Simulation summary

monoclinic Ag7 Sn3 (P21/m, monoclinic) by r2SCAN+rVV10 -> rigidity modulus 23 GPa, elastic modulus (E) 65 GPa
monoclinic Ca16 O32 Pt1 Si7 (Cm, monoclinic) by r²SCAN -> net magnetization 0.0 μB per atom
orthorhombic Sc3 Se1 (031) (Pnma, orthorhombic) by r²SCAN -> surface formation energy 1.1 J m-2
Hf4C2O (C2/m) by r²SCAN -> rigidity modulus 121 GPa, elastic modulus (E) 301 GPa
orthorhombic Bi1 Cl1 O2 Pb1 (Cmcm, orthorhombic) by r2SCAN+rVV10, averaged at 300 K -> avg. m_h* 1.93 mₑ
Ca2ScSbO6 (P21/c), (10-1) surface by r²SCAN -> surface formation energy 1.5 J m-2
SrCaMgP2 (Cmc21) by r²SCAN -> ρ_calc 2.86 g/cm³, signed distance to the hull of all other phases (positive above) -16 meV/atom, cohesion energy 3.75 eV/atom
scheelite strontium tungstate by r2SCAN+U -> net magnetization 0.0 μB per atom
rhombohedral potassium hexachlorotantalate(V) (KTaCl6) (R-3, rhombohedral) by r2SCAN+rVV10 -> formation energy per atom -1.9 eV/atom
orthorhombic calcium thiogallate (CaGa2S4) (Cccm, orthorhombic) by DD-RSH-CAM with spin-orbit coupling -> computed lowest direct band-to-band transition energy minus band gap in DD-RSH-CAM 0.24 eV
monoclinic O5 Ti2 V1 (Cc, monoclinic) by r2SCAN+U -> bulk modulus B_0 187 GPa
orthorhombic Cu1 Ga2 Sc3 (Cmcm, orthorhombic) by r²SCAN (remark: the magnetic order is undecided) -> maximum local magnetic moment 0.21 μ_B, μ_0M 0.00 T, absolute DOS spin polarization at E_F 0.00 %, energy advantage of parallel spin alignment over the best alternative arrangement -2 meV per magnetic atom
monoclinic Al24 Ga7 Mn1 N32 (Cm, monoclinic) by r²SCAN -> V/N 11 A^3/atom
rhombohedral barium cyanamide (41-50) by r²SCAN -> surface formation energy 0.2 J m-2
orthorhombic Hf23 N12 Pt1 (Pmm2, orthorhombic) by r²SCAN -> formation energy per atom -1.3 eV/atom
orthorhombic Li1 P3 Si3 (Pmc21, orthorhombic) by r²SCAN -> formation energy per atom -0.3 eV/atom